Computed values

With DFT (LDA), we obtain for TiO2 (anatase, 8 f.u.) with Be on 1 of the Ti sites and F on 2 of the O sites (lowest in energy of the arrangements tried, relaxed to σij = 0, P1 space group, ideal anatase frame with a ≤ b, one domain, fixed-strain response at 0 K) (remark: the same calculation in r2SCAN+rVV10 missed its lab check; the cell is polar, so this may be a frozen ferroelectric's response) a minimum eigenvalue of the total (electronic + ionic) dielectric tensor of 21.3, a second-largest eigenvalue of the total (electronic + ionic) dielectric tensor of 36.2 and a static dielectric constant κ along the highest-permittivity principal axis of 43.9.
Calculations on a (110) superlattice of rutile TiO2 and GeO2 (1 and 3 cation planes in turn, stress-free, space group Pmmm, the ideal rutile cell's axes a ≤ b, single domain at 0 K and fixed strain) with r²SCAN+rVV10 with PBEsol's Born charges and ε∞ (remark: this method missed its lab check; functionals disagree on whether it's polar; undoped rutile TiO2 comes out much too soft) yield a minimum eigenvalue of the total (electronic + ionic) dielectric tensor of 18.4, a second-largest eigenvalue of the total (electronic + ionic) dielectric tensor of 26.3 and a static dielectric constant κ along the highest-permittivity principal axis of 182.
With DFT (LDA), we obtain for Ruddlesden-Popper-type Sr3Ti2O7 in which Sr is partly replaced by La and Na (1 and 1, respectively, per 2 formula units) (lowest arrangement found, stress-free, space group P1, the ideal Ruddlesden-Popper cell's axes a ≤ b, single domain at 0 K and fixed strain) (remark: the same calculation in r2SCAN+rVV10 missed its lab check; the cell is polar, so this may be a frozen ferroelectric's response) a minimum eigenvalue of the total (electronic + ionic) dielectric tensor of 21.1, a second-largest eigenvalue of the total (electronic + ionic) dielectric tensor of 82.8 and a static dielectric constant κ along the highest-permittivity principal axis of 104.
Calculations on anatase TiO2 with 1 Gd for Ti and 1 interstitial H in 8 formula units (lowest arrangement found, stress-free, space group P1, the ideal anatase cell's axes a ≤ b, single domain at 0 K and fixed strain) with r²SCAN+rVV10 with PBEsol's Born charges and ε∞ (remark: this method missed its lab check; the cell is polar, so this may be a frozen ferroelectric's response) yield a minimum eigenvalue of the total (electronic + ionic) dielectric tensor of 24.0, a second-largest eigenvalue of the total (electronic + ionic) dielectric tensor of 36.8 and a static dielectric constant κ along the highest-permittivity principal axis of 61.7.
With DFT (LDA), we obtain for a perovskite cell of 8 BaTiO3 units with 5 of its titanium atoms replaced by hafnium (one quasi-random cell, stress-free, space group Pm, pseudocubic axes a ≤ b ≤ c, single domain at 0 K and fixed strain) (remark: the same calculation in r2SCAN+rVV10 missed its lab check; the cell is polar, so this may be a frozen ferroelectric's response) a minimum eigenvalue of the total (electronic + ionic) dielectric tensor of 46.8, a second-largest eigenvalue of the total (electronic + ionic) dielectric tensor of 50.9 and a static dielectric constant κ along the highest-permittivity principal axis of 67.0.
With r²SCAN+rVV10 with PBEsol's Born charges and ε∞, we obtain for a perovskite cell of 8 SrTiO3 units with 4 of its strontium atoms replaced by barium (one quasi-random cell, (001) film at 0% biaxial strain, space group Cc, pseudocubic axes a ≤ b, single domain at 0 K and fixed strain) (remark: this method missed its lab check; functionals disagree over twofold along one direction; for one orientation of the dopants; the cell is polar, so this may be a frozen ferroelectric's response; omits the quantum motion that keeps real SrTiO3 non-polar) a minimum eigenvalue of the total (electronic + ionic) dielectric tensor of 60.1, a second-largest eigenvalue of the total (electronic + ionic) dielectric tensor of 128 and a static dielectric constant κ along the highest-permittivity principal axis of 136.
Calculations on CaTiO3 in its perovskite form ((001) film clamped to the lattice of SrMoO3, space group Pmn21, pseudocubic axes a ≤ b, single domain at 0 K and fixed strain) with DFT-PBEsol (remark: the same calculation in r2SCAN+rVV10 missed its lab check; the cell is polar, so this may be a frozen ferroelectric's response; r2SCAN+rVV10 overestimates undoped CaTiO3's permittivity) yield a minimum eigenvalue of the total (electronic + ionic) dielectric tensor of 31.1, a second-largest eigenvalue of the total (electronic + ionic) dielectric tensor of 38.6 and a static dielectric constant κ along the highest-permittivity principal axis of 47.2.
Calculations on (Sc, Sb) co-doped rutile TiO2 with 2 Sc and 2 Sb on Ti sites in 8 formula units (lowest arrangement found, stress-free, space group C2/m, the ideal rutile cell's axes a ≤ b, single domain at 0 K and fixed strain) with DFT-PBEsol (remark: the same calculation in r2SCAN+rVV10 missed its lab check; undoped rutile TiO2 comes out much too soft) yield a minimum eigenvalue of the total (electronic + ionic) dielectric tensor of 32.7, a second-largest eigenvalue of the total (electronic + ionic) dielectric tensor of 33.7 and a static dielectric constant κ along the highest-permittivity principal axis of 62.2.
With DFT-PBEsol, we obtain for rutile TiO2 with 1 Ti replaced by Si in a supercell of 8 formula units (single-domain (110) film, 0% epitaxial strain, C2/m phase, parent rutile axes a ≤ b, T = 0 K, fixed strain) (remark: the same calculation in r2SCAN+rVV10 missed its lab check; for one orientation of the dopants; undoped rutile TiO2 comes out much too soft) a minimum eigenvalue of the total (electronic + ionic) dielectric tensor of 75.9, a second-largest eigenvalue of the total (electronic + ionic) dielectric tensor of 101 and a static dielectric constant κ along the highest-permittivity principal axis of 150.
Calculations on rutile TiO2 with 2 La_Ti and 1 V_O per 8-f.u. cell (most stable arrangement found, (001)-oriented film, -2% in-plane biaxial strain, P1 symmetry, axes of the ideal rutile cell, a ≤ b, monodomain, clamped-cell response at 0 K) with r²SCAN+rVV10 with PBEsol's Born charges and ε∞ (remark: this method missed its lab check; the rutile cell is partly reconstructed; undoped rutile TiO2 comes out much too soft) yield a minimum eigenvalue of the total (electronic + ionic) dielectric tensor of 14.3, a second-largest eigenvalue of the total (electronic + ionic) dielectric tensor of 26.3 and a static dielectric constant κ along the highest-permittivity principal axis of 26.5.
With r²SCAN+rVV10 with PBEsol's Born charges and ε∞, we obtain for LaScO3 in its perovskite form (epitaxial (110) film at 0% misfit strain, P-1 symmetry, apc ≤ bpc, single-domain state at 0 K, strain held fixed) (remark: not checked against measurements) a minimum eigenvalue of the total (electronic + ionic) dielectric tensor of 28.8, a second-largest eigenvalue of the total (electronic + ionic) dielectric tensor of 30.0 and a static dielectric constant κ along the highest-permittivity principal axis of 30.9.
Calculations on a perovskite cell of 8 CaTiO3 units with 3 of its titanium atoms replaced by hafnium (one SQS supercell relaxed to zero stress, P1 symmetry, apc ≤ bpc ≤ cpc, monodomain, fixed-strain response at T = 0 K) with DFT-PBEsol (remark: the same calculation in r2SCAN+rVV10 missed its lab check; the cell is polar, so this may be a frozen ferroelectric's response; r2SCAN+rVV10 overestimates undoped CaTiO3's permittivity) yield a minimum eigenvalue of the total (electronic + ionic) dielectric tensor of 44.1, a second-largest eigenvalue of the total (electronic + ionic) dielectric tensor of 69.6 and a static dielectric constant κ along the highest-permittivity principal axis of 79.3.
With DFT-PBEsol, we obtain for rutile TiO2 with 2 Al_Ti and 1 V_O per 16-f.u. cell (lowest arrangement found, (101) film strained 50% of the way to the lattice of MoO2, space group P1, the ideal rutile cell's axes, single domain at 0 K and fixed strain) (remark: the same calculation in r2SCAN+rVV10 missed its lab check; the rutile cell can't hold a distortion that may lower it; for one orientation of the dopants; the cell is polar, so this may be a frozen ferroelectric's response; undoped rutile TiO2 comes out much too soft) a minimum eigenvalue of the total (electronic + ionic) dielectric tensor of 66.8, a second-largest eigenvalue of the total (electronic + ionic) dielectric tensor of 92.4 and a static dielectric constant κ along the highest-permittivity principal axis of 191.
Calculations on a (111) superlattice of perovskite SrTiO3 and CaZrO3 (2 and 2 cation planes in turn, stress-free, space group R3, pseudocubic axes a ≤ b ≤ c, single domain at 0 K and fixed strain) with r²SCAN+rVV10 with PBEsol's Born charges and ε∞ (remark: this method missed its lab check; the cell is polar, so this may be a frozen ferroelectric's response; omits the quantum motion that keeps real SrTiO3 non-polar) yield a minimum eigenvalue of the total (electronic + ionic) dielectric tensor of 37.4, a second-largest eigenvalue of the total (electronic + ionic) dielectric tensor of 39.7 and a static dielectric constant κ along the highest-permittivity principal axis of 39.8.
Calculations on (Y, P) co-doped rutile TiO2 with 1 Y and 1 P on Ti sites in 8 formula units (energetically most favorable arrangement found, no external stress, P1 space group, axes of the rutile parent cell with a ≤ b, single-domain fixed-cell response at 0 K) with DFT-PBEsol (remark: the same calculation in r2SCAN+rVV10 missed its lab check; the cell is polar, so this may be a frozen ferroelectric's response; undoped rutile TiO2 comes out much too soft) yield a minimum eigenvalue of the total (electronic + ionic) dielectric tensor of 39.7, a second-largest eigenvalue of the total (electronic + ionic) dielectric tensor of 45.9 and a static dielectric constant κ along the highest-permittivity principal axis of 55.0.
With r²SCAN+rVV10 with PBEsol's Born charges and ε∞, we obtain for Ruddlesden-Popper-type Sr5Ti4O13 ((001) film at +0.5% biaxial strain, space group Ccc2, the ideal Ruddlesden-Popper cell's axes a ≤ b, single domain at 0 K and fixed strain) (remark: this method missed its lab check; functionals disagree on whether it's polar; the cell is polar, so this may be a frozen ferroelectric's response; its symmetry isn't settled) a minimum eigenvalue of the total (electronic + ionic) dielectric tensor of 45.0, a second-largest eigenvalue of the total (electronic + ionic) dielectric tensor of 482 and a static dielectric constant κ along the highest-permittivity principal axis of 880.
Calculations on rutile TiO2 with 2 Al_Ti and 1 V_O per 8-f.u. cell ((101) layer lattice-matched by strain to RuO2, lowest in energy of the arrangements tried, space group P1, parent rutile cell axes, single domain under constant strain at 0 K) with r²SCAN+rVV10 with PBEsol's Born charges and ε∞ (remark: this method missed its lab check; undoped rutile TiO2 comes out much too soft) yield a minimum eigenvalue of the total (electronic + ionic) dielectric tensor of 27.8, a second-largest eigenvalue of the total (electronic + ionic) dielectric tensor of 32.3 and a static dielectric constant κ along the highest-permittivity principal axis of 67.6.
Calculations on (In, W) co-doped rutile TiO2 with 2 In and 1 W on Ti sites in 8 formula units (Imm2 symmetry, lowest in energy of the configurations tested, zero-stress cell, axes as in ideal rutile (a ≤ b), single domain at constant strain and 0 K) with r²SCAN+rVV10 with PBEsol's Born charges and ε∞ (remark: this method missed its lab check; the cell is polar, so this may be a frozen ferroelectric's response; undoped rutile TiO2 comes out much too soft) yield a minimum eigenvalue of the total (electronic + ionic) dielectric tensor of 21.8, a second-largest eigenvalue of the total (electronic + ionic) dielectric tensor of 56.5 and a static dielectric constant κ along the highest-permittivity principal axis of 190.
Calculations on rutile TiO2 with 2 Al_Ti and 1 V_O per 8-f.u. cell (-2% biaxially strained (101) film, most stable arrangement identified, space group P1, axes as in ideal rutile, single-domain state at constant strain and 0 K) with DFT-PBEsol (remark: the same calculation in r2SCAN+rVV10 missed its lab check; undoped rutile TiO2 comes out much too soft) yield a minimum eigenvalue of the total (electronic + ionic) dielectric tensor of 27.9, a second-largest eigenvalue of the total (electronic + ionic) dielectric tensor of 32.9 and a static dielectric constant κ along the highest-permittivity principal axis of 69.9.
Calculations on rutile TiO2 with 1 Ti replaced by Sn in a supercell of 8 formula units (stress-free, space group C2/m, the ideal rutile cell's axes a ≤ b, single domain at 0 K and fixed strain) with r²SCAN+rVV10 with PBEsol's Born charges and ε∞ (remark: this method missed its lab check; undoped rutile TiO2 comes out much too soft) yield a minimum eigenvalue of the total (electronic + ionic) dielectric tensor of 177, a second-largest eigenvalue of the total (electronic + ionic) dielectric tensor of 223 and a static dielectric constant κ along the highest-permittivity principal axis of 374.
Calculations on rutile TiO2 with 2 Ga_Ti and 1 V_O per 8-f.u. cell ((101) layer lattice-matched by strain to MoO2, lowest in energy of the arrangements tried, space group P1, parent rutile cell axes, single domain under constant strain at 0 K) with DFT-PBEsol (remark: the same calculation in r2SCAN+rVV10 missed its lab check; for one orientation of the dopants; undoped rutile TiO2 comes out much too soft) yield a minimum eigenvalue of the total (electronic + ionic) dielectric tensor of 47.6, a second-largest eigenvalue of the total (electronic + ionic) dielectric tensor of 56.6 and a static dielectric constant κ along the highest-permittivity principal axis of 107.
With r²SCAN+rVV10 with PBEsol's Born charges and ε∞, we obtain for the rutile phase of TiO2 ((111) epi film, 25% of full strain to RhO2, SG C2/m, ideal rutile axes a ≤ b, single domain, 0 K, const. strain) (remark: this method missed its lab check; its symmetry isn't settled; undoped rutile TiO2 comes out much too soft) a minimum eigenvalue of the total (electronic + ionic) dielectric tensor of 172, a second-largest eigenvalue of the total (electronic + ionic) dielectric tensor of 312 and a static dielectric constant κ along the highest-permittivity principal axis of 406.
Calculations on rutile TiO2 with 1 Y for Ti and 1 F for O in 8 formula units (lowest arrangement found, stress-free, space group Cm, the ideal rutile cell's axes a ≤ b, single domain at 0 K and fixed strain) with DFT (LDA) (remark: the same calculation in r2SCAN+rVV10 missed its lab check; undoped rutile TiO2 comes out much too soft) yield a minimum eigenvalue of the total (electronic + ionic) dielectric tensor of 38.7, a second-largest eigenvalue of the total (electronic + ionic) dielectric tensor of 63.5 and a static dielectric constant κ along the highest-permittivity principal axis of 93.9.
With DFT (LDA), we obtain for the 8-formula-unit perovskite SrTiO3 cell containing 2 In in place of Ti and 1 vacant O site (lowest-energy configuration found, zero stress, space group P1, pseudocubic axes a ≤ b ≤ c, single-domain response at 0 K and constant strain) (remark: the same calculation in r2SCAN+rVV10 missed its lab check; the cell is polar, so this may be a frozen ferroelectric's response; omits the quantum motion that keeps real SrTiO3 non-polar) a minimum eigenvalue of the total (electronic + ionic) dielectric tensor of 54.0, a second-largest eigenvalue of the total (electronic + ionic) dielectric tensor of 94.8 and a static dielectric constant κ along the highest-permittivity principal axis of 100.
With r²SCAN+rVV10 with PBEsol's Born charges and ε∞, we obtain for rutile TiO2 with 1 Ti replaced by Ge in a supercell of 8 formula units (single-domain (110) film, -2% epitaxial strain, C2/m phase, parent rutile axes a ≤ b, T = 0 K, fixed strain) (remark: this method missed its lab check; for one orientation of the dopants; undoped rutile TiO2 comes out much too soft) a minimum eigenvalue of the total (electronic + ionic) dielectric tensor of 43.9, a second-largest eigenvalue of the total (electronic + ionic) dielectric tensor of 60.2 and a static dielectric constant κ along the highest-permittivity principal axis of 74.2.
With DFT-PBEsol, we obtain for rutile TiO2 with 2 Ti replaced by Sn in a supercell of 8 formula units (one quasi-random cell, stress-free, space group P1, the ideal rutile cell's axes a ≤ b, single domain at 0 K and fixed strain) (remark: the same calculation in r2SCAN+rVV10 missed its lab check; functionals disagree on how polar it is; the cell is polar, so this may be a frozen ferroelectric's response; undoped rutile TiO2 comes out much too soft) a minimum eigenvalue of the total (electronic + ionic) dielectric tensor of 58.9, a second-largest eigenvalue of the total (electronic + ionic) dielectric tensor of 83.6 and a static dielectric constant κ along the highest-permittivity principal axis of 190.
Calculations on a perovskite cell of 8 CaTiO3 units with 1 of its titanium atoms replaced by germanium (sp. gr. P-1, zero-stress lattice held fixed, one domain at 0 K, pseudocubic a, b, c from shortest to longest) with DFT-PBEsol (remark: the same calculation in r2SCAN+rVV10 missed its lab check; functionals disagree over twofold along one direction; r2SCAN+rVV10 overestimates undoped CaTiO3's permittivity) yield a minimum eigenvalue of the total (electronic + ionic) dielectric tensor of 201, a second-largest eigenvalue of the total (electronic + ionic) dielectric tensor of 294 and a static dielectric constant κ along the highest-permittivity principal axis of 384.
With DFT (LDA), we obtain for Be-alloyed rock-salt MgO containing 4 Be in place of Mg per 16 formula units (one quasi-random cell, (111) film at -2% biaxial strain, space group P1, pseudocubic axes a ≤ b ≤ c, single domain at 0 K and fixed strain) (remark: the same calculation in r2SCAN+rVV10 missed its lab check; for one orientation of the dopants; r2SCAN+rVV10 misses the rise in permittivity seen in real (Be,Mg)O films) a minimum eigenvalue of the total (electronic + ionic) dielectric tensor of 8.67, a second-largest eigenvalue of the total (electronic + ionic) dielectric tensor of 10.0 and a static dielectric constant κ along the highest-permittivity principal axis of 10.8.
Calculations on perovskite SrSnO3 ((001) film at +2% biaxial strain, space group Pnma, pseudocubic axes a ≤ b, single domain at 0 K and fixed strain) with DFT (LDA) (remark: not checked against measurements) yield a minimum eigenvalue of the total (electronic + ionic) dielectric tensor of 16.0, a second-largest eigenvalue of the total (electronic + ionic) dielectric tensor of 16.2 and a static dielectric constant κ along the highest-permittivity principal axis of 19.2.
Calculations on a B1-MgO/B1-BeO (111) superlattice (alternating slabs of 3 and 1 cation planes, no applied stress, C2/m, pseudocubic basis (a ≤ b ≤ c), constant-strain value for one domain at 0 K) with DFT-PBEsol (remark: not checked against measurements; the rock-salt cell is probably only metastable; r2SCAN+rVV10 misses the rise in permittivity seen in real (Be,Mg)O films) yield a minimum eigenvalue of the total (electronic + ionic) dielectric tensor of 8.86, a second-largest eigenvalue of the total (electronic + ionic) dielectric tensor of 12.1 and a static dielectric constant κ along the highest-permittivity principal axis of 13.6.
With DFT-PBEsol, we obtain for rutile TiO2 with 2 Ga_Ti and 1 V_O per 8-f.u. cell ((101) layer lattice-matched by strain to SnO2, lowest in energy of the arrangements tried, space group P1, parent rutile cell axes, single domain under constant strain at 0 K) (remark: the same calculation in r2SCAN+rVV10 missed its lab check; for one orientation of the dopants; the cell is polar, so this may be a frozen ferroelectric's response; undoped rutile TiO2 comes out much too soft) a minimum eigenvalue of the total (electronic + ionic) dielectric tensor of 38.5, a second-largest eigenvalue of the total (electronic + ionic) dielectric tensor of 52.1 and a static dielectric constant κ along the highest-permittivity principal axis of 88.4.
With DFT-PBEsol, we obtain for a perovskite cell of 8 SrTiO3 units with 2 of its titanium atoms replaced by zirconium (one quasi-random cell, stress-free, space group Cc, pseudocubic axes a ≤ b ≤ c, single domain at 0 K and fixed strain) (remark: the same calculation in r2SCAN+rVV10 missed its lab check; a very soft mode makes the permittivity uncertain along one axis; functionals disagree over twofold along one direction; the cell is polar, so this may be a frozen ferroelectric's response; omits the quantum motion that keeps real SrTiO3 non-polar) a minimum eigenvalue of the total (electronic + ionic) dielectric tensor of 49.0, a second-largest eigenvalue of the total (electronic + ionic) dielectric tensor of 111 and a static dielectric constant κ along the highest-permittivity principal axis of 188.